Simulation summary

MS2 predicts that Heusler TiCu2In (Fm-3m) (remark: doubtful: it includes the strain energy of another functional's geometry) has an E_f of -0.2 eV/atom.
PET-OMat-S (machine-learned potential) predicts that B20 PtAl (P213, no. 198) (3 GPa) has a mean atomic volume of 15 Å3/atom.